DFT results

amorphous InGaZnO<sub>4</sub>, Ga atom (bonded to 4 O; 3.40 Å from the defect) at an O vacancy holding two H (charge 0; as two H on metals; the missing O was bonded to 2 In, 1 Ga and 1 Zn; nearest metals In at 2.1 Å, Zn at 2.2 Å, Ga at 2.3 Å, In at 2.6 Å and Zn at 3.0 Å); r²SCAN (remark: not checked against measurements; a learned potential made the glass; with the core hole its sign may differ); initial-state Ga 1s core-level shift (CLS) from the mean Ga binding energy in the defect-free film 0.11 eV; Ga 1s binding energy shift in the initial-state approximation, relative to the same atom without the defect 0.02 eV